Within r2SCAN+D3(BJ), HfZr2Se3Te3 in Cm is found to have a density of states within about 0.2 eV of the Fermi level of 0.139 states/eV per atom.
the YFe<sub>4</sub>Sn<sub>6</sub>(001) surface in I-42m (4.7 Å film) was studied in BEEF-vdW, where its magnetic moment equals 0.99 μB per atom.
A neutral Ti vacancy in Li2TiN2 in P-3m1 (45-atom cell, from the pure elements) was studied in SevenNet-0 (machine-learned potential), where its formation energy equals 6.69 eV.
Within HISS+SOC, the RuIrCuAl(110) surface in P4mm (8.1 Å film) (remark: doubtful: it includes the strain energy of another functional's geometry) is found to have a surface energy of 2.33 J/m².
the RbCaCO<sub>3</sub>F(11-20) surface in P-6m2 (7.7 Å film) was studied in GGA-PBEsol, where its electron affinity equals 1.66 eV.
A neutral N vacancy (site 3 of 7) in Sc4InAl2N7 in Cm (42-atom cell, from the pure elements) was studied in HSE06 hybrid DFT, where its formation energy equals 4.30 eV.
Within PBEsol+DMFT, MnRhPt<sub>6</sub> in I4/mmm is found to have a largest lasting moment of a d shell in the paramagnet of 4.155 μB and a largest instantaneous moment of a d shell of 4.239 μB.
Within HSE06 hybrid DFT, In<sub>4</sub>AlAs<sub>5</sub> in Cm is found to have a calculated band gap of 0.80 eV.
Within r2SCAN+D3(BJ), the neutral Cu vacancy in Ag<sub>4</sub>CuIn in P4/mmm (24-atom cell) is found to have a density of states within about 0.4 eV of the Fermi level of 0.293 states/eV per atom.
Within HISS, the CaBiO<sub>3</sub>(010) surface in P2<sub>1</sub>/c (12.0 Å film) is found to have a calculated band gap of 3.48 eV.
A substitutional C impurity at the Ge site (site 6 of 8) in SnSi<sub>3</sub>Ge<sub>4</sub> in Pm (1 in 16) was studied in r2SCAN meta-GGA, where its lattice constant a equals 6.925 Å, its lattice constant b equals 3.958 Å, its lattice constant c equals 13.13 Å, its mean distance from the doped site to its 4 nearest neighbours equals 2.127 Å and its change in volume per atom equals -3.839 %.
Within TM, a neutral Ge-on-Pd antisite defect in NbPdGe in P-62m (27-atom cell) is found to have a density of states within about 0.4 eV of the Fermi level of 0.640 states/eV per atom.